DFT results

double perovskite Sr$_2$SmSbO$_6$, Li substituting for Sr | HSE (remark: further charges may be stable; 4f levels left out) | transition level above valence band (+1/-1): 0.70 eV | transition level below conduction band (+1/-1): 4.93 eV
orthorhombic LaCo$_5$ (#74) | r²SCAN | site moments (La): -0.25 μB
paracelsian-type SrGa$_2$Si$_2$O$_8$, Al substituting for Si, Wyckoff 4e, x = 0.06, y = 0.08, z = 0.74 | r2SCAN with HSE06 band edges (remark: further charges may be stable) | zero phonon line (electron capture at charge 0): 3.86 eV | relaxation energy (electron capture at charge 0): 1.35 eV | mean phonon energy (electron capture at charge 0): 62 meV | lower bound on the Huang Rhys factor (electron capture at charge 0): 21.7 | classical barrier to nonradiative capture (electron capture at charge 0): 1.16 eV | emission peak if radiative (electron capture at charge 0): 2.51 eV
tetragonal BaMgBiF (#129), C substituting for Bi | r2SCAN+rVV10 with HSE06 band edges | zero phonon line (electron capture at charge 0): 0.81 eV | relaxation energy (electron capture at charge 0): 0.29 eV | mean phonon energy (electron capture at charge 0): 30 meV | lower bound on the Huang Rhys factor (electron capture at charge 0): 9.8 | classical barrier to nonradiative capture (electron capture at charge 0): 0.23 eV | emission peak if radiative (electron capture at charge 0): 0.51 eV
monoclinic YBiCl$_6$ (#5) | r2SCAN+rVV10 | layer electron affinity: 3.39 eV | layer thickness between outermost nuclei: 3.00 Å | layer spacing in the crystal: 5.90 Å | shortest contact between layers: 3.65 Å
triclinic Ba$_2$V$_2$O$_7$ (#2) | r²SCAN | nearest neighbours (V–O): 1.67 Å | nearest neighbours (Ba–O): 2.65 Å
Sr$_4$Hf$_{1.143}$Ti$_{1.857}$O$_{10}$ (#139), random substitutional alloy | r²SCAN | mixing energy: 5.4 meV/atom | interaction parameter: 0.130 eV per shared site | density: 5.90 g/cm³ | volume above Vegard's law: 0.0 %
chalcopyrite AgGaSe$_2$(101) surface, terminated by Se over Ga, from the bulk band edges | HSE | electron affinity: 4.68 eV